First-principles data

* Li5MgNbP4 (lithium magnesium niobium phosphide) in Pmmn, No. 59: HSE computed band gap 1.73 eV